- Ag7Hg4AlSn3TcTe8Se8 (space group #1): r2SCAN+rVV10 total magnetic moment per atom 0.03 Bohr magnetons per atom
- Sc4RuPd3 (space group P4/mmm): r2SCAN meta-GGA bulk modulus 128 GPa